Computed values

When methoxo(methyl)bis(methylcyclopentadienyl)hafnium adsorbed on a full inhibitor layer of 3-hexyne (bound by hexyne → C6H9* + ½ H2; 2.7 per nm²), less one molecule per cell, on Cu (111), bare (simulation cell cross-section 1.48 nm²) is calculated with r2SCAN+rVV10, the shortest distance from the molecule's H to the surface's Cu is 2.40 Å, the height of the precursor's Hf relative to the undisturbed layer's topmost non-H atom is 1.5 Å and the sum of the Bader net atomic charges over the adsorbed molecule is 0.01 e.
When H2 adsorbed on Cu₂O(100) with 5.6 bridging OH/nm² (model of native copper oxide) (simulation cell cross-section 1.43 nm²) is calculated with r2SCAN+rVV10, the shortest distance from the molecule's H to the surface's Cu is 3.04 Å and the sum of the Bader net atomic charges over the adsorbed molecule is -0.01 e.